formula; space group; theory; lowest optical phonon frequency at Γ (imaginary shown as negative) [cm⁻¹]
Al4NP2As; P-4m2; GGA-PBEsol; 82.01
ScRhPdCd; F-43m; PET-OMat-S (machine-learned potential); 128.5
ordered GaSe0.75S0.25; Cm; HSE06+D3(BJ); 62.17
ordered Ge0.6Si0.4; I4_1/amd; HISS; 75.56